Calculated properties

When an isolated pair of neutral O and Re atoms (lowest electronic state found, the interaction energy over the bare nuclei's repulsion) is calculated with scalar-relativistic r2SCAN (remark: not checked against measurements; lacks spin-orbit coupling, which matters here), the V(r)/[Z₁Z₂e²/(4πε₀r)] at a separation of 1.4 Å is -0.000443 and the V(r)/[Z₁Z₂e²/(4πε₀r)] at a separation of 1.5 Å is -0.000821.
We ran scalar-relativistic r2SCAN on a pair of neutral Kr and Pd atoms in vacuum (lowest electronic state found, the interaction energy over the bare nuclei's repulsion) (remark: not checked against measurements) and found that its V(r)/[Z₁Z₂e²/(4πε₀r)] at a separation of 2.2 Å is 4.53e-06 and its V(r)/[Z₁Z₂e²/(4πε₀r)] at a separation of 2.4 Å is -2.85e-05.
We ran scalar-relativistic r2SCAN on a pair of neutral Br and Cs atoms in vacuum (lowest electronic state found, the interaction energy over the bare nuclei's repulsion) (remark: not checked against measurements) and found that its V(r)/[Z₁Z₂e²/(4πε₀r)] at a separation of 0.7 Å is 0.0241, its V(r)/[Z₁Z₂e²/(4πε₀r)] at a separation of 0.8 Å is 0.0168, its V(r)/[Z₁Z₂e²/(4πε₀r)] at a separation of 0.9 Å is 0.0120, its V(r)/[Z₁Z₂e²/(4πε₀r)] at a separation of 1 Å is 0.00884, its V(r)/[Z₁Z₂e²/(4πε₀r)] at a separation of 1.1 Å is 0.00667 and its V(r)/[Z₁Z₂e²/(4πε₀r)] at a separation of 1.2 Å is 0.00507.
We ran scalar-relativistic r2SCAN on a pair of neutral F and W atoms in vacuum (lowest electronic state found, the interaction energy over the bare nuclei's repulsion) (remark: not checked against measurements; lacks spin-orbit coupling, which matters here) and found that its V(r)/[Z₁Z₂e²/(4πε₀r)] at a separation of 1.4 Å is 0.000273, its V(r)/[Z₁Z₂e²/(4πε₀r)] at a separation of 1.5 Å is -0.000240 and its V(r)/[Z₁Z₂e²/(4πε₀r)] at a separation of 1.6 Å is -0.000592.
When a pair of neutral Cu and Os atoms in vacuum (lowest electronic state found, the interaction energy over the bare nuclei's repulsion) is calculated with scalar-relativistic r2SCAN (remark: not checked against measurements; lacks spin-orbit coupling, which matters here), the V(r)/[Z₁Z₂e²/(4πε₀r)] at a separation of 1 Å is 0.00476, the V(r)/[Z₁Z₂e²/(4πε₀r)] at a separation of 1.1 Å is 0.00320, the V(r)/[Z₁Z₂e²/(4πε₀r)] at a separation of 1.2 Å is 0.00214, the V(r)/[Z₁Z₂e²/(4πε₀r)] at a separation of 1.3 Å is 0.00143, the V(r)/[Z₁Z₂e²/(4πε₀r)] at a separation of 1.4 Å is 0.000947 and the V(r)/[Z₁Z₂e²/(4πε₀r)] at a separation of 1.5 Å is 0.000603.
We ran scalar-relativistic r2SCAN on a pair of neutral P and In atoms in vacuum (lowest electronic state found, the interaction energy over the bare nuclei's repulsion) (remark: not checked against measurements) and found that its V(r)/[Z₁Z₂e²/(4πε₀r)] at a separation of 0.6 Å is 0.0451, its V(r)/[Z₁Z₂e²/(4πε₀r)] at a separation of 0.7 Å is 0.0322, its V(r)/[Z₁Z₂e²/(4πε₀r)] at a separation of 0.8 Å is 0.0222, its V(r)/[Z₁Z₂e²/(4πε₀r)] at a separation of 0.9 Å is 0.0152, its V(r)/[Z₁Z₂e²/(4πε₀r)] at a separation of 1 Å is 0.0105 and its V(r)/[Z₁Z₂e²/(4πε₀r)] at a separation of 1.1 Å is 0.00743.
We ran scalar-relativistic r2SCAN on a pair of neutral Nb and La atoms in vacuum (lowest electronic state found, the interaction energy over the bare nuclei's repulsion) (remark: not checked against measurements) and found that its V(r)/[Z₁Z₂e²/(4πε₀r)] at a separation of 0.8 Å is 0.0150, its V(r)/[Z₁Z₂e²/(4πε₀r)] at a separation of 0.9 Å is 0.0107 and its V(r)/[Z₁Z₂e²/(4πε₀r)] at a separation of 1 Å is 0.00771.
We ran scalar-relativistic r2SCAN on an isolated pair of neutral As and Pt atoms (lowest electronic state found, the interaction energy over the bare nuclei's repulsion) (remark: not checked against measurements; lacks spin-orbit coupling, which matters here) and found that its V(r)/[Z₁Z₂e²/(4πε₀r)] at a separation of 1.1 Å is 0.00373, its V(r)/[Z₁Z₂e²/(4πε₀r)] at a separation of 1.2 Å is 0.00249, its V(r)/[Z₁Z₂e²/(4πε₀r)] at a separation of 1.3 Å is 0.00162, its V(r)/[Z₁Z₂e²/(4πε₀r)] at a separation of 1.4 Å is 0.00102, its V(r)/[Z₁Z₂e²/(4πε₀r)] at a separation of 1.5 Å is 0.000591 and its V(r)/[Z₁Z₂e²/(4πε₀r)] at a separation of 1.6 Å is 0.000296.